Calculations on Bi-II with r²SCAN+rVV10 yield a bare conduction-electron plasma energy E_p of 9.02 eV, a lowest of the three principal unscreened plasma energies of 7.26 eV, an energy of the lowest-lying plasmon of 14.91 eV, a −ε′/ε″ (633 nm) of 1.2, a total solar absorptance of an opaque surface of 19 % and a visible transmittance T_vis at a film thickness of 10 nm of 21 %.
Calculations on Cu2AgAu [No. 123] with r²SCAN yield a bare conduction-electron plasma energy E_p of 8.21 eV, a −ε′/ε″ (633 nm) of 2.2, a total solar absorptance of an opaque surface of 19 %, a visible transmittance T_vis at a film thickness of 10 nm of 46 %, a hyperbolic window width of 0.00 eV and a mean ε2 over 800–2500 nm (interband only, no Drude term) of 13.
Calculations on HfTi2AuC [P4/mmm] with r²SCAN yield a bare conduction-electron plasma energy E_p of 2.76 eV, a lowest of the three principal unscreened plasma energies of 2.51 eV, an energy of the lowest-lying plasmon of 13.69 eV, a total solar absorptance of an opaque surface of 50 %, a visible transmittance T_vis at a film thickness of 10 nm of 22 % and a hyperbolic window width of 0.00 eV.
With r²SCAN, we obtain for Y4CoRh3 [No. 123] a bare conduction-electron plasma energy E_p of 3.53 eV, a lowest of the three principal unscreened plasma energies of 3.36 eV, an energy of the lowest-lying plasmon of 10.47 eV, a −ε′/ε″ (633 nm) of 0.28, a total solar absorptance of an opaque surface of 43 % and a visible transmittance T_vis at a film thickness of 10 nm of 38 %.
With r²SCAN, we obtain for Rh4Pt5Zn [No. 123] a bare conduction-electron plasma energy E_p of 5.60 eV, a lowest of the three principal unscreened plasma energies of 3.86 eV, a −ε′/ε″ (633 nm) of 0.92, a total solar absorptance of an opaque surface of 21 %, a visible transmittance T_vis at a film thickness of 10 nm of 15 % and a hyperbolic window width of 0.00 eV.
Calculations on WNi2Rh [No. 119] with r²SCAN yield a bare conduction-electron plasma energy E_p of 4.52 eV, a total solar absorptance of an opaque surface of 39 %, a visible transmittance T_vis at a film thickness of 10 nm of 11 %, a hyperbolic window width of 0.00 eV and a mean ε2 over 800–2500 nm (interband only, no Drude term) of 36.
With r²SCAN, we obtain for MgCuAg2 [No. 119] a bare conduction-electron plasma energy E_p of 8.71 eV, a lowest of the three principal unscreened plasma energies of 8.62 eV, an energy of the lowest-lying plasmon of 7.91 eV, a −ε′/ε″ (633 nm) of 6.8, a total solar absorptance of an opaque surface of 15 % and a visible transmittance T_vis at a film thickness of 10 nm of 61 %.
Calculations on TiCuSi2 [P4/nmm] with r²SCAN yield a bare conduction-electron plasma energy E_p of 4.16 eV, a lowest of the three principal unscreened plasma energies of 3.71 eV, an energy of the lowest-lying plasmon of 18.94 eV, a total solar absorptance of an opaque surface of 45 %, a visible transmittance T_vis at a film thickness of 10 nm of 22 % and a hyperbolic window width of 0.00 eV.
Calculations on Ca5Ag4Ge [No. 123] with r²SCAN yield a bare conduction-electron plasma energy E_p of 5.26 eV, a lowest of the three principal unscreened plasma energies of 3.59 eV, an energy of the lowest-lying plasmon of 7.31 eV, a −ε′/ε″ (633 nm) of 1.1, a total solar absorptance of an opaque surface of 29 % and a visible transmittance T_vis at a film thickness of 10 nm of 50 %.
Calculations on Ba3Rh2Ga9 [No. 71] with r²SCAN yield a bare conduction-electron plasma energy E_p of 2.96 eV, a lowest of the three principal unscreened plasma energies of 2.14 eV, an energy of the lowest-lying plasmon of 11.86 eV, a −ε′/ε″ (633 nm) of 0.10, a total solar absorptance of an opaque surface of 44 % and a visible transmittance T_vis at a film thickness of 10 nm of 26 %.
Calculations on Mg12Pd6Ga [No. 148] with r²SCAN yield a bare conduction-electron plasma energy E_p of 4.62 eV, a lowest of the three principal unscreened plasma energies of 4.50 eV, an energy of the lowest-lying plasmon of 10.83 eV, a −ε′/ε″ (633 nm) of 1.1, a total solar absorptance of an opaque surface of 25 % and a visible transmittance T_vis at a film thickness of 10 nm of 35 %.
Calculations on CaMg2In2 [I4/mmm] with r²SCAN yield a bare conduction-electron plasma energy E_p of 5.18 eV, a lowest of the three principal unscreened plasma energies of 3.85 eV, an energy of the lowest-lying plasmon of 11.25 eV, a −ε′/ε″ (633 nm) of 0.79, a total solar absorptance of an opaque surface of 38 % and a visible transmittance T_vis at a film thickness of 10 nm of 30 %.